ωB97M-V/SMD//B3LYP-D4 with no outer waters run on uncharged aqueous species [Hf(C2H3O2)2(OH)2(H2O)2], pentagonal bipyramidal, singlet, ligand bound by 3 carboxyl O; ligand, in any protonation state: acetate finished: lowest Wiberg bond order from Hf to the ligand's carboxyl O = 0.35, highest Wiberg bond order from Hf to the ligand's carboxyl O = 0.46, lowest Wiberg bond order from Hf to hydroxide = 0.79, highest Wiberg bond order from Hf to hydroxide = 0.88, Wiberg bond order from Hf to water = 0.35